{"compound": "tetragonal CoNa3O2", "space_group": "P4_2/mnm, No. 136", "system": "(100)-oriented surface, t_film = 9.3 Å", "method": "PBEsol", "E_vac − E_VBM [eV]": 2.32}
{"compound": "ZnSe", "space_group": "Pmmn", "system": "(010) surface, 18.4 Å film", "method": "mBEEF", "E_vac − E_VBM [eV]": 6.01, "experiment": "ZnSe (phase not stated): ionisation energy = 6.82 eV (photothreshold)"}
{"compound": "monoclinic Cu3Se2Tl", "space_group": "C2/m, No. 12", "system": "(110)-oriented surface, t_film = 11.1 Å", "method": "PBEsol", "E_vac − E_VBM [eV]": 4.54}
{"compound": "monoclinic Hf2S10Sn2Zr", "space_group": "Cm, No. 8", "system": "2D sheet, 2 ML", "method": "rVV10", "E_vac − E_VBM [eV]": 6.69}
{"compound": "gallium selenide", "system": "2D sheet", "method": "PBEsol", "E_vac − E_VBM [eV]": 5.83}
{"compound": "hafnium disulfide", "system": "Ti on the Hf site in a sheet, x_Ti = 25%", "method": "sX-LDA", "E_vac − E_VBM [eV]": 6.70}
{"compound": "orthorhombic cesium tetrachloroaluminate", "space_group": "Pnma, No. 62", "system": "(100)-oriented surface, t_film = 17.5 Å", "method": "HISS", "E_vac − E_VBM [eV]": 8.57}
{"compound": "Sc2InN3", "space_group": "Pmmn", "system": "(010) surface, 9.1 Å film", "method": "LDA", "E_vac − E_VBM [eV]": 4.31}
{"compound": "tetragonal CuOSSc", "space_group": "P4/nmm, No. 129", "system": "(101)-oriented surface, t_film = 13.2 Å", "method": "HISS", "E_vac − E_VBM [eV]": 5.40}
{"compound": "Si", "space_group": "C2/m", "system": "(010) surface, 7.7 Å film, hydrogen-capped", "method": "r²SCAN", "E_vac − E_VBM [eV]": 5.57}
{"compound": "HgKSe", "system": "(001) slab, ~7 Å thick, indexed on the ordered crystal's axes, outermost K replaced by Tl", "method": "PBEsol", "E_vac − E_VBM [eV]": 4.29}
{"compound": "tetragonal Al2SSi", "space_group": "I-42d, No. 122", "system": "(110)-oriented surface, t_film = 7.8 Å", "method": "r²SCAN", "E_vac − E_VBM [eV]": 5.23}